First-principles data

PBEsol gives an ordered alloy with Al on 1 of 16 Ge sites in Ge in Fd-3m (neutral Ge15Al cell of symmetry F-43m) a lattice constant a$_{avg}$ expressed for the parent unit cell of 5.686 Å. r2SCAN gives ordered In-for-Ru substitution (1 per 16 Ru sites) in ruthenium metal in P6$_3$/mmc (Ru$_{15}$In (P-6m2), uncharged cell) a lattice constant a$_{avg}$ expressed for the parent unit cell of 2.725 Å and an average lattice parameter c referred to the host unit cell of 4.313 Å.